When zincblende SiGe (under biaxial strain of +1% in the (001) plane) is calculated with Tersoff (force field), the wavenumber of the lowest-lying optical phonon at the Brillouin zone centre (negative if imaginary) is 436.8 cm⁻¹. We ran GGA-PBE on Si2CGe (P3m1) and found that its volume is 15.5 A^3/atom. We ran r2SCAN meta-GGA on TaWN2 (P4/mmm, No. 123) (in the TaNbN2 lattice) (remark: doubtful) and found that its mean carrier speed at the Fermi energy is 6.491 10⁵ m/s. When RuPtNi4Si6 (I-42m, No. 121) is calculated with r2SCAN meta-GGA, the density of states within about 0.4 eV of the Fermi energy is 0.451 states/eV per atom.